Computed values

| formula | symmetry | case | theory | remark | result |
|---|---|---|---|---|---|
| lithium cuprate (Li2CuO2) | C2/m | - | DFT (LDA) | doubtful | near-Fermi-level density of states (DOS, window half-width ≈ 0.4 eV) 0.442 states/eV per atom |
| hexagonal Pd2As | - | Ge substituting for As (Ge_As) (site 1 of 2), doped with 11.1% germanium | SCAN | - | near-Fermi-level density of states (DOS, window half-width ≈ 0.4 eV) 0.472 states/eV per atom |
| TaNb2Co8Ni | Pmm2 | Mn substituting for Co (Mn_Co) (site 4 of 8), doped with 12.5% manganese | DFT-PBE | - | near-Fermi-level density of states (DOS, window half-width ≈ 0.4 eV) 1.016 states/eV per atom; spin polarization near EF -9.63 %; largest local spin magnetic moment μ_spin 1.598 μB |
| BaPbNb2O6 | P4/mmm | neutral vacancy on the Ba sublattice (V_Ba), 40-atom supercell | DFT-PBEsol | - | near-Fermi-level density of states (DOS, window half-width ≈ 0.4 eV) 0.245 states/eV per atom |
| TaNbP2 | Imm2 | neutral P interstitial, 32-atom cell | r²SCAN+SOC | - | near-Fermi-level density of states (DOS, window half-width ≈ 0.4 eV) 0.316 states/eV per atom |
| Ca4InBi | P4mm | - | DFT-r2SCAN | doubtful | near-Fermi-level density of states (DOS, window half-width ≈ 0.4 eV) 0.625 states/eV per atom |
| TiTaSi4 | F222 | - | DFT-r2SCAN | - | near-Fermi-level density of states (DOS, window half-width ≈ 0.4 eV) 0.266 states/eV per atom |
| AgCdSb | F-43m | - | DFT (LDA) | doubtful | near-Fermi-level density of states (DOS, window half-width ≈ 0.4 eV) 0.355 states/eV per atom |
| FeCoPtNi | Pmmm | - | PW91 | - | near-Fermi-level density of states (DOS, window half-width ≈ 0.4 eV) 0.809 states/eV per atom; spin polarization near EF -37.12 %; largest local spin magnetic moment μ_spin 2.829 μB |
| TiTaTe4 | P-3m1 | Zr substituting for Ti (Zr_Ti), sublattice concentration 1/4 | rev-vdW-DF2 | - | near-Fermi-level density of states (DOS, window half-width ≈ 0.4 eV) 0.553 states/eV per atom |
| Hf2ZrC3 | Immm | N substituting for C (site 2 of 2), 1 in 15 | DFT-PBE | - | near-Fermi-level density of states (DOS, window half-width ≈ 0.4 eV) 0.143 states/eV per atom |
| Heusler VMn2Al | - | Ga substituting for Al (Ga_Al), doped with 25% gallium | DFT-PBEsol | doubtful | near-Fermi-level density of states (DOS, window half-width ≈ 0.4 eV) 0.689 states/eV per atom; net spin magnetic moment per cell 7.845 μB; largest local spin magnetic moment μ_spin 1.303 μB |